First-principles data

When Zr on Hf's site next to interstitial N in monoclinic HfO2 in P21/c (charge +2, spin 1/2, about C1 symmetry, nucleus: Hf with 7 O at 2.03 to 2.43 Å, 3.28 Å from the atom with the most spin) is calculated with DD-PBE0 on HSE06 geometries, the spin density integrated over the atom's Voronoi cell is 0.007 electrons.
When Os on Si's site in 4H-SiC in P63mc (4H polytype, charge +1, spin 1/2, on the quasi-cubic site of Si, about Cs symmetry, nucleus: Si with 4 C at 1.88 to 1.90 Å, 3.15 Å from the atom with the most spin) is calculated with PBEsol on HSE06 geometries, the spin density integrated over the atom's Voronoi cell is 0.000 electrons.
We ran r²SCAN on HSE06 geometries on a defect pair of an Al atom occupying a Hf lattice site and a La atom occupying a Zr lattice site (AlHf–LaZr) in ZrHfO4 in Pc (polar orthorhombic phase, Hf and Zr in alternate (001) planes, charge -1, spin 1/2, about C1 symmetry, nucleus: Hf with 7 O at 2.02 to 2.35 Å, 3.65 Å from the atom with the most spin) (remark: this charge is never the stable one) and found that its spin density integrated over the atom's Voronoi cell is -0.002 electrons.
When a defect pair of a Ca atom occupying a Zr lattice site and a vacant O site (CaZr–VO) in baddeleyite (ZrO2) (charge -1, spin 1/2, on the O site with 3 Zr at a mean 2.09 Å, about C1 symmetry, nucleus: Zr with 6 O at 2.04 to 2.26 Å, with the most spin) is calculated with DFT-HSE06, the spin density integrated over the atom's Voronoi cell is 0.340 electrons, the s-orbital spin population in the atom's PAW sphere is 0.032 electrons, the net p-electron spin within the atom's projector augmented-wave sphere is 0.008 electrons, the d contribution to the site's PAW-sphere spin magnetisation is 0.135 electrons and the f-electron spin density integrated over the atomic PAW sphere is 0.001 electrons.